DFT results

When NaAgPo (P4/nmm, no. 129) is calculated with DFT-LDA, the enthalpy of formation is -0.41 eV/atom.

When Rb4TlF5 (I4, no. 79) is calculated with r²SCAN+D4, the enthalpy of formation is -2.68 eV/atom.

When Co2CrSe4 (P-42m, no. 111) is calculated with r²SCAN+rVV10 (remark: doubtful), the enthalpy of formation is -0.30 eV/atom.

We ran GGA-PBEsol on BiScO3 (R3c, no. 161) and found that its enthalpy of formation is -2.43 eV/atom.

We ran PBEsol+D3(BJ) on In3Ga2P2Sb3 (C2, no. 5) (remark: doubtful: it includes the strain energy of another functional's geometry) and found that its enthalpy of formation is -0.08 eV/atom.

When YScAu2Ga2 (P-3m1) is calculated with r²SCAN, the enthalpy of formation is -0.87 eV/atom.

We ran HSE on Cs2AgGaCl6 (Fm-3m, no. 225) (remark: doubtful: it includes the strain energy of another functional's geometry) and found that its enthalpy of formation is -1.47 eV/atom.

When InAl4PAs4 (R3m, no. 160) is calculated with PET-OMAD-S (machine-learned potential), the enthalpy of formation is -0.39 eV/atom.

When InAl4Sb5 (I-4) is calculated with SevenNet-l3i5 (machine-learned potential), the enthalpy of formation is -0.16 eV/atom.

We ran MACE-MPA-0 (machine-learned potential) on La2Ni2AsP (P-6m2, no. 187) and found that its enthalpy of formation is -1.13 eV/atom.

When InGaAlN3 (P63mc, no. 186) is calculated with r²SCAN+D4 (remark: doubtful: it includes the strain energy of another functional's geometry), the enthalpy of formation is -0.75 eV/atom.

We ran GGA-PBEsol on YTi2N3 (I4/mmm, no. 139) and found that its enthalpy of formation is -1.69 eV/atom.

We ran GAM on MgHg3S3Se (R3m, no. 160) and found that its enthalpy of formation is -0.24 eV/atom.

We ran MS2 on Cd3GeN (Pm-3m, no. 221) and found that its enthalpy of formation is 0.55 eV/atom.

We ran PET-OMAD-S (machine-learned potential) on YPdAs (P63mc, no. 186) and found that its enthalpy of formation is -1.21 eV/atom.

We ran SevenNet-0 (machine-learned potential) on RbPtO6I (P312) and found that its enthalpy of formation is -0.76 eV/atom.